Calculated properties

With ωB97X-D3(BJ), we obtain for the TS for the homogeneous vapor-phase exchange of ligands that converts GeCl3CH2CH3 and Zn(C2H5)2 into GeCl2(CH2CH3)2 and Zn(C2H5)Cl (singlet path) a bond-breaking Ge···Cl distance of 2.24 Å, a Mayer bond order (MBO) of the Ge–Cl bond being broken of 0.79, a bond-breaking Zn···C distance of 2.14 Å, a Mayer bond order (MBO) of the Zn–C bond being broken of 0.51, a Ge-C distance (forming bond) of 2.33 Å and a Mayer bond order of the developing germanium–carbon bond of 0.50.

With ωB97X-D3(BJ), we obtain for the transition state of the gas-phase ligand exchange GeH3Cl + BH3 → GeH4 + BH2Cl (singlet path) a bond-breaking Ge···Cl distance of 2.43 Å, a Mayer bond order (MBO) of the Ge–Cl bond being broken of 0.49, a bond-breaking B···H distance of 1.25 Å, a Mayer bond order (MBO) of the B–H bond being broken of 0.69, a Ge-H distance (forming bond) of 1.96 Å and a Mayer bond order of the developing germanium–hydrogen bond of 0.25.

Calculations on the TS for the homogeneous vapor-phase exchange of ligands that converts Ta(CH3)3Cl2 and GeH4 into TaH(CH3)3Cl and GeH3Cl (singlet path) with ωB97X-D3(BJ) yield a Ge-Cl distance (forming bond) of 2.41 Å and a Mayer bond order of the developing germanium–chlorine bond of 0.54.

Calculations on the first transition state in the aqueous cleavage of the Ge-Cl bond of Ge(OH)3-Cl by HCl (3 further explicit waters, etchant at 1 mol/L, its parts already together, associative path; at this point: Ge-Cl forms) with B3LYP-D4/C-PCM yield a Ge–Cl distance to the leaving group of 2.197 Å, a magnitude of the imaginary wavenumber of 54 1/cm, a Ge-Cl distance (forming bond) of 2.754 Å and a ∠(forming bond, bond to LG) of 178 degrees.